Calculated properties

When hexagonal RbMo3Se3 (P6_3/m, no. 176) is calculated with r2SCAN meta-GGA, the volume is 25 Å³ per atom.